Computed values

With r²SCAN, we obtain for La2ZrIrP2O2 in No. 115 an interband ε2 (3 eV) of 6.5 and an interband ε2 (5 eV) of 7.6.
Calculations on Hf3C2As in No. 194 with r²SCAN yield a colour CIELAB (L*) of 79, a colour CIELAB (a*) of -5, a colour CIELAB (b*) of 11 and a colour CIELAB (C*) of 12.
With r²SCAN, we obtain for the Ba-Mg-In compound BaMg4In in No. 63 a permittivity at 633 nm (ε1) of -5.2 and a permittivity at 633 nm (ε2) of 22.
Calculations on neptunium chloride (NpCl4) in No. 141 with r2SCAN+rVV10 yield an electron mass (in the ab plane) of 6.2 m_e and an electron mass (along c) of 40 m_e.
Calculations on vanadium palladium carbide (V2PdC) in No. 166 with r²SCAN yield a mean Bader charge (V) of 1.30 e, a mean Bader charge (Pd) of -0.81 e and a mean Bader charge (C) of -1.80 e.
With r2SCAN+U, we obtain for copper manganese protactinium oxide (Cu2MnPaO6) in No. 1 a volume of 11.7 Å³ per atom.
With r2SCAN+U, we obtain for potassium manganese neptunium oxide (KMnNpO6) in No. 149 an other spins edge below the valence band top of 0.29 eV and an other spins edge above the conduction band bottom of 0.09 eV.
Calculations on Sr3In2GeSi in No. 44 with HSE06 yield a computed band gap of 0.00 eV.
Calculations on Ni9GeAs2 in No. 123 with r²SCAN yield a computed band gap of 0.00 eV.
With r²SCAN, we obtain for HfRh2Pd in P4/mmm an interband ε2 (0.5 eV) of 33, an interband ε2 (0.75 eV) of 40, an interband ε2 (1 eV) of 36, an interband ε2 (1.25 eV) of 32, an interband ε2 (1.5 eV) of 21 and an interband ε2 (2 eV) of 13.
With r²SCAN, we obtain for the Ba-La-Ag compound BaLa4Ag5 in No. 123 (remark: metallic, and in good metals electrons carry most of the heat) a bulk over shear modulus of 2.83, a longitudinal sound speed of 3.14 km/s, a transverse sound speed of 1.54 km/s, a mean sound speed of 1.73 km/s, a Debye temperature of 168 K and a minimum lattice thermal conductivity of 0.37 W/(m K).
With HSE06, we obtain for NaPbVO4 in P21/m a computed least direct gap of 4.92 eV, a computed band gap with spin-orbit coupling of 4.37 eV and a computed least direct gap with spin-orbit coupling of 4.72 eV.